Calculated properties

At the DFT-PBEsol level, Nb3V (Cmcm, no. 63) shows a formation energy from the elements of 0.05 eV atom⁻¹.
According to DFT-r2SCAN, Zr2VRe3 (P6_3/mmc, no. 194) has a formation energy from the elements of -0.43 eV atom⁻¹.